Al7In24BN32 (P1, triclinic) by r²SCANh => formation energy -0.4 eV atom⁻¹